DFT (r2SCAN) gives YNbNi10 [Pmmm] a smallest nickel–nickel separation d_min of 2.31 angstrom, a minimum niobium–nickel bond distance d_min of 2.61 angstrom and a minimum yttrium–nickel bond distance d_min of 2.79 angstrom.
DFT (r2SCAN) predicts that Sc6GeTe2Se3 [C2/m] has a minimum scandium–germanium bond distance d_min of 2.67 angstrom, a minimum scandium–selenium bond distance d_min of 2.70 angstrom and a minimum scandium–tellurium bond distance d_min of 2.94 angstrom.
DFT (r2SCAN) predicts that VNiPd2As2 [Pmc21] has a minimum nickel–arsenic bond distance d_min of 2.31 angstrom, a minimum palladium–arsenic bond distance d_min of 2.43 angstrom and a minimum vanadium–arsenic bond distance d_min of 2.54 angstrom.
DFT (r2SCAN) gives Ag3NbS4 [Pmn2_1] a minimum niobium–sulfur bond distance d_min of 2.28 angstrom and a minimum silver–sulfur bond distance d_min of 2.51 angstrom.
DFT (r2SCAN) predicts that Ba2PdGa5 [Cmcm] has a minimum palladium–gallium bond distance d_min of 2.59 angstrom, a smallest gallium–gallium separation d_min of 2.60 angstrom and a minimum barium–gallium bond distance d_min of 3.32 angstrom.
DFT (r2SCAN) predicts that Y10Sn3Te3 [P-62m] has a minimum yttrium–tellurium bond distance d_min of 3.06 angstrom, a minimum yttrium–tin bond distance d_min of 3.07 angstrom and a smallest yttrium–yttrium separation d_min of 3.16 angstrom.
DFT (r2SCAN) predicts that TiTaMn2Rh2Al2 [P-4m2] has a minimum rhodium–aluminum bond distance d_min of 2.59 angstrom, a minimum titanium–rhodium bond distance d_min of 2.59 angstrom, a minimum manganese–aluminum bond distance d_min of 2.60 angstrom, a minimum titanium–manganese bond distance d_min of 2.60 angstrom and a minimum tantalum–manganese bond distance d_min of 2.62 angstrom.
DFT (r2SCAN) predicts that rubidium fluorosilicate [Fm-3m] has a minimum silicon–fluorine bond distance d_min of 1.70 angstrom and a minimum rubidium–fluorine bond distance d_min of 3.00 angstrom.
DFT (r2SCAN) gives Ni3Zn2Al [P-3m1] a minimum nickel–aluminum bond distance d_min of 2.46 angstrom and a minimum nickel–zinc bond distance d_min of 2.46 angstrom.
DFT (r2SCAN) gives Ni5Pd4Cu2 [P-1] a smallest nickel–nickel separation d_min of 2.46 angstrom, a minimum palladium–copper bond distance d_min of 2.54 angstrom and a minimum nickel–palladium bond distance d_min of 2.55 angstrom.
r²SCAN+U+rVV10 predicts that NiCrCl6 [P-31m] has a minimum chromium–chlorine bond distance d_min of 2.33 angstrom and a minimum nickel–chlorine bond distance d_min of 2.34 angstrom.
DFT (r2SCAN) gives Fe2NiIr3 [Cmmm] a minimum nickel–iridium bond distance d_min of 2.59 angstrom and a minimum iron–iridium bond distance d_min of 2.60 angstrom.